DFT results

Formula  Case  Method  Remark  Result
methylated amorphous SiO2 with 2.8 × 10¹⁴ Si-CH3/cm² and 1.4 × 10¹⁴ OH/cm² (SiOCH model)  reaction Ru(tmm)(CO)3 → Ru(tmm)(CO)2* + CO (Ru(tmm)(CO)3 = tricarbonyl(trimethylenemethane)ruthenium) at a full inhibitor layer of butyltrihydroxysilane (bound by Si(nBu)(OH)3 → SiC4H11O3* + H*; 2.8 per nm²), 1.45 nm² of surface per supercell  ωB97M-V//r2SCAN+rVV10  not checked against measurements; a surface atom is drawn up, over an unknown barrier; one patch of a glass that a learned potential made; the slab may have a lower form  reaction energy from the separated reactants to the adsorbed products 0.88 eV; ΔE, separated reactants → separated products 0.89 eV
the reaction BOC(CH3)(CHC(CH3)(O))* → acac* + B* on Ni(111)  acac: acetylacetonate  rev-vdW-DF2  not checked against measurements  ΔE_rxn (species adsorbed separately) 1.09 eV
otherwise clean Si(001)-2×1 with in-plane strain ε∥ = −1.5%  reaction Cl* + H* → HCl(g) (recombinative desorption) at the two atoms of one dimer (Si-Cl and Si-H), slab model with a 2.29 nm² lateral cell  rev-vdW-DF2//r2SCAN+rVV10  not checked against measurements  E_rxn to fully separated products 2.62 eV
Zn2SiO4 in the amorphous state  reaction Si-O + H2O → Si-OH + H-O of one molecule with one Si-O bond, breaking one 1.59 Å bond picked to give a low-energy product, where the target Si has 4 bonds to O and the outgoing O has 1 to Si and 1 to Zn, meeting at 145°  PBE0-D3(BJ) on r2SCAN+rVV10 geometries  the same calculation in r2SCAN+rVV10 missed its lab check on reaction energies; a learned potential made the glass; other bonds change too; the search is unsure in glasses with a metal; the molecule splits at another bond first  energy of reaction from the separated gas molecule and glass, negative when energetically favored -1.97 eV
Al(C2H5)Br2* → AlBr2* + C2H5* on Al-terminated Al3Ti(110)  -  optB88-vdW//rev-vdW-DF2  this method puts whole depositions too far uphill  ΔE_rxn (species adsorbed separately) 0.27 eV
the reaction SiI* + H* → HI* + Si* on Si-terminated hexagonal MoSi2(10-11)  -  RPBE//rev-vdW-DF2  not checked against measurements  ΔE_rxn (species adsorbed separately) 1.27 eV
amorphous WO3 with an OH density of 4.1 nm⁻², as a model of native W oxide  reaction MoOF4 → MoOF3* + F*, 1.46 nm² of surface per supercell  optB88-vdW//r2SCAN+rVV10  not checked against measurements; one patch of a glass that a learned potential made; other bonds change too  reaction energy from the separated reactants to the adsorbed products -0.81 eV
splitting of CHCHC* into CHC* and CH* on Al-terminated γ-TiAl(110)  -  optB88-vdW//rev-vdW-DF2  not checked against measurements  ΔE_rxn (species adsorbed separately) -0.51 eV